Calculated properties

formula	space group	case	functional	remark	result
Ta2S3	-	(110)-oriented slab, approx. thickness 11 Å, Mo instead of the outermost Ta	DFT-PBEsol	-	nearest-neighbor distance averaged over all atoms 2.369 Å; vertical height h between the lowest and highest atoms 10.46 Å; distance from a substituted site to the nearest host atom in the film 2.216 Å
Hg2Zn3S4Se	Cm, No. 8	-	PET-MAD-S 1.6+D3(BJ) (machine-learned potential)	-	volume per atom 22.2 Å³/atom
Ti6Mo2AlCo3	Cmmm, No. 65	-	PBEsol+DMFT	-	highest long-lived on-site d-electron moment in the paramagnetic (PM) phase 0.369 Bohr magnetons; maximum instantaneous local moment of a d shell 1.710 Bohr magnetons; quasiparticle mass enhancement 1.416
Mg4SnSb	P4/mmm	neutral C interstitial, 48-atom cell, from the pure elements	r2SCAN+rVV10	doubtful: it includes the strain energy of another functional's geometry	E_f 0.76 eV
CdHgS2	R-3m, No. 166	(10-10) surface plane, 4.7 Å thick	DFT-PBEsol	doubtful	electron work function 5.21 eV
La2Rh2Au	P4/mbm	(100) surface, 11.1 Å film	N12	-	electron work function 2.52 eV
Mg2Y	I4_1/amd, No. 141	Ta(Y), on 1 of 8 sublattice sites	vdW-DF2	-	DOS within ~0.4 eV of E_F 0.976 states/eV per atom
Pb8Sn2Se6Te3S	Pm, No. 6	-	DFT-PBEsol	-	density ρ 7.928 g/cm3; nearest-neighbor distance averaged over all atoms 3.033 Å; lattice parameter a 7.521 Å; cell parameter along the b axis 4.359 Å; unit-cell edge length c 17.96 Å; conventional-cell β 98.08 degrees
YScPt	P-62m, No. 189	-	DFT-PBEsol	-	K_0 96 GPa
CaSb3	C2/m, No. 12	neutral O(i), supercell of 32 atoms	DFT (LDA)	doubtful: the cells may differ in a second way, such as a distortion that only some of them made, so their differences needn't come from the stated change	DOS within ~0.4 eV of E_F 0.189 states/eV per atom
Cs4Cu3AgO4	Fmm2, No. 42	-	DFT-PBEsol	doubtful	harmonic mean of the directional hole effective masses 3.348 mₑ
Ca4N2ClI	R-3m, No. 166	-	HSE12s	-	calculated band gap E_g 3.46 eV
Ta2CSeS	P2/m	-	OFR2	-	DOS within ~0.4 eV of E_F 0.244 states/eV per atom
YSc2N3	Cmcm	-	DFT-PBEsol	-	E_form -1.83 eV atom⁻¹
Ca2TaPt3Ge4	C222, No. 21	Sb(Ge) (site 3 of 3), on 1 of 12 sublattice sites	DFT-r2SCAN	-	DOS within ~0.4 eV of E_F 0.392 states/eV per atom
Sc5In2Al	I4/mmm	(100) surface, 6.7 Å film	DFT-HSE06	-	calculated band gap E_g 0.00 eV